Computed values

O vacancy plus added H and F near the interface between amorphous Al<sub>2</sub>O<sub>3</sub> and the amorphous InGaZnO<sub>4</sub> beneath it, z = 2.4 Å into amorphous InGaZnO<sub>4</sub>, with z = 0 at interface 1 by HSE06 (remark: one site in one model; a nearby site is lower; a lower state of another sort isn't counted; a lower structure may be missing; not checked against measurements) => binding energy (positive if bound) relative to a free H atom and a free F atom (charge +2 before and after) 8.68 eV, binding energy (positive if bound) relative to a free H atom and a free F atom (Fermi level at the VBM of amorphous InGaZnO4) 8.68 eV, binding energy (positive if bound) relative to a free H atom and a free F atom (Fermi level at mid-gap of amorphous InGaZnO4) 8.68 eV, binding energy (positive if bound) relative to a free H atom and a free F atom (Fermi level at the CBM of amorphous InGaZnO4) 8.68 eV
O vacancy with added H and F near the a-SiO<sub>2</sub>/a-InGaZnO<sub>4</sub> interface (model 2), z = 0.4 Å into amorphous SiO<sub>2</sub>, with z = 0 at interface 1 by r2SCAN (remark: one site in one model; includes a wider rearrangement of the stack; its depth differs with its charge; not checked against measurements) => binding energy (positive if bound) relative to a free H atom and a free F atom (charge +2 before and after) 10.30 eV, binding energy (positive if bound) relative to a free H atom and a free F atom (Fermi level at the VBM of amorphous InGaZnO4) 10.30 eV, binding energy (positive if bound) relative to a free H atom and a free F atom (Fermi level at mid-gap of amorphous InGaZnO4) 10.28 eV, binding energy (positive if bound) relative to a free H atom and a free F atom (Fermi level at the CBM of amorphous InGaZnO4) 8.77 eV